{"compound": "zinc-blende GaSb", "space_group": "F-43m", "system": "at 1 GPa", "method": "MS2", "mean atomic volume [Å^3/atom]": 28}
{"compound": "GaAlPSb", "space_group": "Pmm2, No. 25", "system": "-1.2% axial strain in the [010] direction", "method": "PET-OMat-S (machine-learned potential)", "mean atomic volume [Å^3/atom]": 25}